Computed values

* Ag (silver) (Fm-3m), substitutional In-Mn pair (both on Ag sites), separated by 2.97 Å, their lattice sites by 2.90 Å, 4 host atoms adjacent to both, 108-site supercell: r²SCAN shortest Mn-Ag interatomic distance 2.85 Å, distance of the manganese atom from its nominal lattice position 0.05 Å